compound; system; functional; remark; mean H-O ICOHP (added H bonded to 1 O) [eV]; mean H-O bond order ICOBI (added H bonded to 1 O)
α-quartz SiO2(0001) with 9.7 geminal silanols per nm², after adsorbing 4.2 HF per nm²; 1.44 nm² cell; r2SCAN+rVV10; "a rebuilt layer, which a real surface needn't reach; from a provisional projection"; -9.25; 0.78